crystal, case, functional, remark, shortest bond from adsorbate In to surface N [Å], largest change in In-C bond length on adsorption [Å]
InMe3 adsorbed on amorphous Si3N4 with 4.3 F and 4.3 NH per nm², molecularly adsorbed at 0.86 per nm², r2SCAN+rVV10, "one small patch, and a learned potential made the glass; the surface is metastable, as it has a lower form", 2.62, 0.042